Formula; System; Functional; Greatest kinetic energy of any other atom (after a recoil of 8.29 eV) [eV]; Greatest kinetic energy of any other atom (after a recoil of 9.09 eV) [eV]; Greatest kinetic energy of any other atom (after a recoil of 9.95 eV) [eV]; Greatest kinetic energy of any other atom (after a recoil of 11.9 eV) [eV]
AlF3; recoiling Al atom, α-AlF3 structure, bonded to 6 F, 176-atom cell at 0 K, kicked about 3° off [0001], 52° from pointing at a bonded neighbour, on a line that passes 1.4 Å from the F atom 1.1 Å ahead; r2SCAN molecular dynamics; 0.6; 0.6; 0.6; 0.7